Calculated properties

We ran rev-vdW-DF2 on the elementary step CH3NH2* + * → CH3* + NH2* on Al-terminated NiAl(100) (remark: this method missed its lab check) and found that its barrier height from the adsorbed reactant to the transition state is 1.80 eV and its transition-state level on the energy profile, with the gas-phase reactant as zero is 0.33 eV.
We ran rev-vdW-DF2 on the reaction acac* → CH3CCHC(CH3)O* + O* on Al-terminated Ni2Al3(10-11) (acac: acetylacetonate) (remark: this method missed its lab check) and found that its barrier height from the adsorbed reactant to the transition state is 0.26 eV.
When the reaction AlCl3* → AlCl2* + Cl* on Al/Ir-terminated IrAl(110) precovered with 2.9 CH2CHCH2 per nm² (1.02 nm² cell) is calculated with RPBE//rev-vdW-DF2 (remark: the saddle has no imaginary mode on a rigid slab), the barrier height from the adsorbed reactant to the transition state is 0.59 eV and the transition-state level on the energy profile, with the gas-phase reactant as zero is -0.41 eV.
We ran optB88-vdW//rev-vdW-DF2 on the reaction Rh(EtCp)(chd)* → Rh(cyclo[C(CHCH3)CHCHCHCH])(chd)* + H* on Rh(100) (chd: 1,3-cyclohexadiene) (remark: the same calculation in rev-vdW-DF2 missed its lab check) and found that its barrier height from the adsorbed reactant to the transition state is 0.35 eV and its transition-state level on the energy profile, with the gas-phase reactant as zero is -1.51 eV.
When the reaction Al(C2H5)I2* → Al(C2H5)I* + I* on Al-terminated D023-ZrAl3(110) is calculated with rev-vdW-DF2 (remark: this method missed its lab check), the barrier height from the adsorbed reactant to the transition state is 0.07 eV and the transition-state level on the energy profile, with the gas-phase reactant as zero is -2.12 eV.
We ran optB88-vdW//rev-vdW-DF2 on the reaction SiH3N(CH3)2* → SiH2N(CH3)2* + H* on Si-terminated tetragonal WSi2(112) precovered with 4.8 CH3 per nm² (1.24 nm² cell) (remark: the same calculation in rev-vdW-DF2 missed its lab check on clean surfaces' barriers; the surface itself rearranges) and found that its barrier height from the adsorbed reactant to the transition state is 1.47 eV and its transition-state level on the energy profile, with the gas-phase reactant as zero is 1.04 eV.
We ran RPBE//rev-vdW-DF2 on the reaction Ir(C2H4)2(Cp)* → Ir(C2H4)2* + (Cp)* on Ir(211) precovered with 7.7 NH per nm² (cell cross-section 1.82 nm^2) (remark: an adsorbate's ring lies on the surface, and has nearly left its metal; the reactant is unbound in this method, so this means little) and found that its barrier height from the adsorbed reactant to the transition state is 0.20 eV.
We ran r2SCAN+rVV10//rev-vdW-DF2 on the reaction SiH3CH3* → CH3* + SiH3* on Si-terminated MnP-type RhSi(011) (axes b < a < c) precovered with 10.1 F per nm² (cell cross-section 1.58 nm^2) (remark: the same calculation in rev-vdW-DF2 missed its lab check on clean surfaces' barriers; the surface itself rearranges; the layer rearranges into a lower form than its reference; the layer has a lower arrangement that the search missed; the saddle has no imaginary mode on a rigid slab; counts from the reactant's rearranged layer; the top may be too high, as its layer is in a higher form than the reactant's; may include a further rebuilding of the surface) and found that its barrier height from the adsorbed reactant to the transition state is 1.73 eV.
We ran RPBE//rev-vdW-DF2 on Ru(acac)2(CO)2* → Ru(acac)(CO)2* + acac* on Ru(10-15) with 10.6 B nm⁻² preadsorbed (1.69 nm² cell, acac: acetylacetonate) (remark: the surface itself rearranges; the barrier may be too high, as the path starts above the reactants' lowest state; the search may have missed a lower arrangement of the layer; DFT didn't follow the whole path) and found that its barrier height from the adsorbed reactant to the transition state is 0.95 eV.
We ran RPBE//rev-vdW-DF2 on the SiH3F* → SiH2F* + H* elementary reaction on Si-terminated ZrSi2 ((021) facet, axes c < a < b) (remark: the barrier may be too low, as DFT didn't follow the whole path) and found that its barrier height from the adsorbed reactant to the transition state is 0.28 eV and its transition-state level on the energy profile, with the gas-phase reactant as zero is 0.28 eV.
When the formation of Mo(C6H6)* and C6H6* from Mo(C6H6)2* on the Mo/N-terminated (001) facet of β-phase Mo2N is calculated with rev-vdW-DF2 (remark: this method missed its lab check; an adsorbed state has a lower form, perhaps behind a barrier; the path may rise further; a lower path, on which other bonds change too, may exist; only an estimate, as no saddle converged), the barrier height from the adsorbed reactant to the transition state is 1.25 eV.
When the bond-breaking step HCHO* → CH2* + oxygen adatom on molybdenum (110) with a preadsorbed PF3 density of 3.6 nm⁻² (cell cross-section 1.12 nm^2) is calculated with rev-vdW-DF2 (remark: this method missed its lab check on clean surfaces' barriers), the barrier height from the adsorbed reactant to the transition state is 0.46 eV, the reverse Ea relative to isolated adsorbed products is 2.01 eV and the transition-state energy relative to that on the clean surface, both referenced to the gas phase is -0.02 eV.
We ran optB88-vdW//rev-vdW-DF2 on CHNH(ads) → CH(ads) + NH(ads) on η2-phase CuAl(001), Al/Cu-terminated, Miller indices referred to axes b < c < a (remark: the same calculation in rev-vdW-DF2 missed its lab check) and found that its barrier height from the adsorbed reactant to the transition state is 1.51 eV.
We ran RPBE//rev-vdW-DF2 on the step Si2Cl6* → SiCl2SiCl3* + Cl* on Cp-precovered CoSi(100) (Co/Si termination, 1.9 Cp nm⁻²) (cell cross-section 1.56 nm^2) (remark: the reactant is unbound in this method, so this means little) and found that its barrier height from the adsorbed reactant to the transition state is 0.05 eV.
When the elementary step CH3NCHC(CH2)O* → CH3NCH* + CH2CO* over (Ni,Si)-terminated NiSi(010) indexed with b < a < c is calculated with r2SCAN+rVV10//rev-vdW-DF2 (remark: the same calculation in rev-vdW-DF2 missed its lab check), the barrier height from the adsorbed reactant to the transition state is 1.40 eV.
When the elementary step CH3N(CH)CH3* → N(CH3)2* + CH* over Al/Cu-terminated CuAl2(101) (θ phase) is calculated with RPBE//rev-vdW-DF2, the barrier height from the adsorbed reactant to the transition state is 0.79 eV.
When the reaction Ni(CH2CHCH2)(Cp)* → Ni(Cp)* + CH2CHCH2* on Ni-terminated δ-Ni2Si(100) (axes b < a < c) precovered with 5.7 CH3 per nm² (cell cross-section 1.05 nm^2) is calculated with r2SCAN+rVV10//rev-vdW-DF2 (remark: the same calculation in rev-vdW-DF2 missed its lab check on clean surfaces' barriers; the layer rearranges into a higher form than its reference, and a lower one may exist), the barrier height from the adsorbed reactant to the transition state is 1.48 eV and the transition-state level on the energy profile, with the gas-phase reactant as zero is 0.69 eV.
When SiBr3Cl* → SiBr2Cl* + Br* on the Mo/Si-terminated (110) surface of tetragonal MoSi2 is calculated with r2SCAN+rVV10//rev-vdW-DF2 (remark: the same calculation in rev-vdW-DF2 missed its lab check; the barrier may be too low, as DFT didn't follow the whole path), the barrier height from the adsorbed reactant to the transition state is 0.23 eV and the transition-state level on the energy profile, with the gas-phase reactant as zero is -2.07 eV.
When bond scission in SiH3N(CH3)2* to give N(CH3)2* and SiH3* on Si-terminated NbSi2(10-12) with a pre-existing F adlayer of 16.3 atoms per nm² (cell cross-section 1.53 nm^2) is calculated with optB88-vdW//rev-vdW-DF2 (remark: the same calculation in rev-vdW-DF2 missed its lab check on clean surfaces' barriers; the surface itself rearranges; it may split as it lands; the layer has a lower arrangement that the search missed; a structure isn't fully relaxed; the layer rearranges into a higher form than its reference, and a lower one may exist; may include a further rebuilding of the surface; the barrier may be too low, as DFT didn't follow the whole path), the barrier height from the adsorbed reactant to the transition state is 2.37 eV.
When the loss of one Cl atom from adsorbed SiCl2N(CH3)2 to the Co/Si-terminated CoSi2(110) surface, leaving SiClN(CH3)2* and Cl* is calculated with RPBE//rev-vdW-DF2 (remark: the top lies below the separated reactants or products), the barrier height from the adsorbed reactant to the transition state is 0.09 eV.
We ran optB88-vdW//rev-vdW-DF2 on dissociation of adsorbed SiH3Cl into SiH2Cl* and H* on Si-terminated Mo3Si(110) bearing 3.0 CO per nm² (cell cross-section 1.35 nm^2) (remark: the same calculation in rev-vdW-DF2 missed its lab check on clean surfaces' barriers) and found that its barrier height from the adsorbed reactant to the transition state is 0.19 eV, its reverse Ea relative to isolated adsorbed products is 0.00 eV, its transition-state level on the energy profile, with the gas-phase reactant as zero is -1.21 eV and its transition-state energy relative to that on the clean surface, both referenced to the gas phase is 0.06 eV.
We ran r2SCAN+rVV10//rev-vdW-DF2 on the loss of one F atom from adsorbed PF2 to the Al/Ru-terminated RuAl(110) surface, leaving PF* and F* (remark: the same calculation in rev-vdW-DF2 missed its lab check; the slab's lower magnetic state isn't used) and found that its barrier height from the adsorbed reactant to the transition state is 0.30 eV.
We ran r2SCAN+rVV10//rev-vdW-DF2 on HI* → H* + I* on CoAl(110) (Al/Co-terminated) with 3.3 I/nm² preadsorbed (cell cross-section 0.91 nm^2) (remark: the same calculation in rev-vdW-DF2 missed its lab check on clean surfaces' barriers; the saddle is mainly another motion than the bond's breaking; the slab's lower magnetic state isn't used) and found that its barrier height from the adsorbed reactant to the transition state is 0.00 eV and its reverse Ea relative to isolated adsorbed products is 2.76 eV.
We ran RPBE//rev-vdW-DF2 on the reaction TaBr5* → TaBr4* + Br* on Al-terminated Al3Ta(110) precovered with 5.0 C2H5 per nm² (1.4 nm² cell) (remark: the layer rearranges into a higher form than its reference, and a lower one may exist; the reactant is unbound in this method, so this means little) and found that its barrier height from the adsorbed reactant to the transition state is 1.22 eV.
When the surface reaction SiH(CH3)3_ads → SiH(CH3)2_ads + CH3_ads over Pt(111) is calculated with optB88-vdW//rev-vdW-DF2 (remark: the same calculation in rev-vdW-DF2 missed its lab check; it probably has a faster way to split), the barrier height from the adsorbed reactant to the transition state is 0.99 eV and the transition-state level on the energy profile, with the gas-phase reactant as zero is 0.36 eV.
We ran r2SCAN+rVV10//rev-vdW-DF2 on the reaction SiH3Cl* → SiH3* + Cl* on Si-terminated TaSi2(10-12) precovered with 3.9 N(CH3)2 per nm² (1.53 nm² cell) (remark: the same calculation in rev-vdW-DF2 missed its lab check on clean surfaces' barriers; a pose with a barely broken bond is lower; an adsorbed state may be short-lived; the layer rearranges into a higher form than its reference, and a lower one may exist) and found that its barrier height from the adsorbed reactant to the transition state is 0.98 eV.
We ran RPBE//rev-vdW-DF2 on dissociation of adsorbed SiH4 into SiH3* and H* on Si-terminated NiSi2(111) bearing 1.7 PF3 per nm² (cell cross-section 1.15 nm^2) (remark: the reactant is unbound in this method, so this means little) and found that its barrier height from the adsorbed reactant to the transition state is 0.87 eV.
When the loss of one F atom from adsorbed SiHF3 to the Si/Ti-terminated Ti5Si3(0001) surface, leaving SiHF2* and F* is calculated with rev-vdW-DF2 (remark: this method missed its lab check; the program warned about an electronic state; the barrier may be too low, as DFT didn't follow the whole path; it probably has a faster way to split), the barrier height from the adsorbed reactant to the transition state is 0.21 eV and the transition-state level on the energy profile, with the gas-phase reactant as zero is -1.68 eV.
We ran rev-vdW-DF2 on the elementary step SiBrI2* → SiBrI* + I* on the Si-terminated (210) surface of HfSi (cell with b < c < a) (remark: this method missed its lab check) and found that its barrier height from the adsorbed reactant to the transition state is 0.06 eV.
When CH3CH* dissociation to CH2CH* and H* on C54-phase TiSi2(131) with mixed Si/Ti termination (indexed with a < b < c) is calculated with optB88-vdW//rev-vdW-DF2 (remark: the same calculation in rev-vdW-DF2 missed its lab check), the barrier height from the adsorbed reactant to the transition state is 0.69 eV.
When the reaction NiO(tmeda)* → NiO* + tmeda* on Ni(111) (tmeda: tetramethylethylenediamine) is calculated with optB88-vdW//rev-vdW-DF2 (remark: the same calculation in rev-vdW-DF2 missed its lab check; the saddle has no imaginary mode on a rigid slab; DFT didn't follow the whole path), the barrier height from the adsorbed reactant to the transition state is 1.59 eV.
When the reaction Al(CH3)2Cl* → Al(CH3)2* + Cl* on Al/Rh-terminated RhAl(110) precovered with 15.8 Rh per nm² (1.01 nm² cell) is calculated with r2SCAN+rVV10//rev-vdW-DF2 (remark: the same calculation in rev-vdW-DF2 missed its lab check on clean surfaces' barriers; an adsorbed state may be short-lived; it may split as it lands), the barrier height from the adsorbed reactant to the transition state is 0.25 eV.